| crystal | system | theory | remark | result |
|---|---|---|---|---|
| low quartz (SiO2) | interstitial zirconium diffusion, path: the lowest for long-range travel along one line, charge +2 | DFT-r2SCAN | the supercell may bias an open shell's anisotropy; not checked against measurements | rate of change of the diffusion barrier with equibiaxial tensile strain in the (001) plane -47 meV/%; lowest (signed) strain coefficient of the migration energy among orientations, under uniaxial tension along [100] -45 meV/%; highest change in migration barrier per unit tensile strain over all orientations, uniaxial stress along [100] 9 meV/% |
| bixbyite In2O3 | interstitial ruthenium diffusion, path: the lowest for long-range travel, charge +2 | DFT-PBEsol | a change of spin could lower the barrier; the supercell may bias an open shell's anisotropy; not checked against measurements | minimum ∂Em/∂ε_biax over orientations, (001) plane, tensile strain positive -154 meV/%; biaxial strain sensitivity of the activation energy for migration, (001) plane, tension positive, signed maximum over orientations -63 meV/%; lowest (signed) strain coefficient of the migration energy among orientations, under uniaxial tension along [110] -79 meV/%; highest change in migration barrier per unit tensile strain over all orientations, uniaxial stress along [110] 37 meV/% |